Pt (Fm-3m), solute Co on the (111) surface, unreconstructed stepped (332) surface, 12.8 Å wide terraces, close-packed B steps with triangular microfacets, one first-layer Pt at the step bottom replaced by Co every 8.3 Å along the step by PBEsol (remark: converged only to about 0.04 eV) → ΔΦ relative to the clean surface 0.07 eV
Cu (Fm-3m), solute Pt on the (111) surface, unreconstructed vicinal (557), A-type steps, 12.4 Å terraces, Pt substituting for a mid-terrace surface Cu atom, one per 7.6 Å of step length by PBEsol (remark: converged only to about 0.04 eV) → ΔΦ relative to the clean surface 0.09 eV
Ir (Fm-3m), solute Mo on the (111) surface, unreconstructed, with the B step (close-packed, with a triangular microfacet), on the vicinal (332) surface with terraces 12.5 Å wide, one Mo per 8.1 Å of step, with Mo as an adatom on the terrace, in an hcp hollow by PBEsol (remark: converged only to about 0.04 eV) → ΔΦ relative to the clean surface -0.87 eV